(110)-oriented Bi2Ba3O7 surface (I4/mmm), terminated by half a layer of O over Ba3Bi2O3 by DFT-r2SCAN => mean tensile surface stress (τ_11 + τ_22)/2 1.3 N/m
(211)-oriented Ga4Cr surface (Im-3m), terminated by 2 Ga over CrGa2 by DFT-r2SCAN => E_vac − E_F 4.5 eV
PdNi3Se8 (C2/m) by DFT-HSE06 => theoretical E_g (1L) 0.59 eV
delta′-strontium metasilicate, Al dopant on a Si site (AlSi), Wyckoff 4e, x = 0.16, y = 0.09, z = 0.41 by DFT-HSE06 => (+1/-1) defect level above the top of the valence band 1.21 eV, (+1/-1) defect level below the bottom of the conduction band 5.30 eV
WYN3 (P2_1/m), native N interstitial (N_i), at the chemical potentials of the host's decomposition phases by r²SCAN with HSE06 band edges (remark: further charges may be stable) => charge-state +3 formation energy (E_F at the VB maximum) 0.47 eV, charge-state +2 formation energy (E_F at the VB maximum) 1.52 eV, charge-state +1 formation energy (E_F at the VB maximum) 2.31 eV, charge-state 0 formation energy (E_F at the VB maximum) 3.55 eV, charge-state -1 formation energy (E_F at the VB maximum) 4.87 eV, charge-state -2 formation energy (E_F at the VB maximum) 7.52 eV
Ruddlesden-Popper SrLa2Al2O7 (I4/mmm), (101) surface, ending in O over La, from the bulk band edges by DFT-r2SCAN => EA 0.9 eV
rubidium hexafluorohafnate(IV) (P-3m1), (0001) surface, terminated by Rb over 3 F, from the bulk band edges by DFT-HSE06 => ionization potential (IP) 9.6 eV
chromous orthosilicate (Fddd), Cr and Si on each other's sites, charge: 0 by r²SCAN+U => formation energy of a close antisite pair 4.79 eV
BaGeSiS4 (P2_1/m), N dopant on a S site (NS), 4f position, fractional coordinates 0.29, 0.5, 0.59, optimal growth conditions for forming this defect by r²SCAN+rVV10 with HSE06 band edges => charge-state +1 formation energy (E_F at the VB maximum) 1.60 eV, charge-state 0 formation energy (E_F at the VB maximum) 2.48 eV, charge-state -1 formation energy (E_F at the VB maximum) 3.64 eV
K2GeAs2 (Ibam), Sb dopant on a Ge site (SbGe) by DFT-HSE06 => (+1/0) defect level above the top of the valence band 0.91 eV, (+1/0) defect level below the bottom of the conduction band 0.66 eV, (0/-1) defect level above the top of the valence band 1.39 eV, (0/-1) defect level below the bottom of the conduction band 0.19 eV
Mg2Ge0.114Si0.886 (Fm-3m), random alloy by DFT-r2SCAN => enthalpy of formation -0.2 eV/atom
4H-carborundum, Cl–H defect pair (Cl_C–H_i) by DFT-r2SCAN (remark: Cl_C–H_i(+4) may not be converged) => (+4/+2) defect level above the top of the valence band -0.28 eV
(010)-oriented CoNb2P6O21 surface (P2_1/c), terminated by O over O, half a layer of O and O by r²SCAN+U => surface energy 0.9 J m-2
(11-20)-oriented Be3ZnKF9 surface (P-6c2), terminated by half a layer of Be2F4 over F by DFT-r2SCAN => height of occupied surface states above the valence-band maximum (VBM) 1.17 eV, energy of the lowest unoccupied surface state below the CBM 0.62 eV, mean tensile surface stress (τ_11 + τ_22)/2 0.7 N/m
MnCoGe (P3m1), dilute Zr solute by DFT-r2SCAN (remark: it replaces Mn; with a chemical potential of -0.31 eV for the replaced atom) => solution energy E_sol (elemental solute reference) -0.86 eV
lanthanum platinum borocarbide (I4/mmm) by DFT-r2SCAN => electronic density of states N(E_F) with SO coupling 0.33 per eV per atom, SOC-corrected cohesive energy 6.40 eV/atom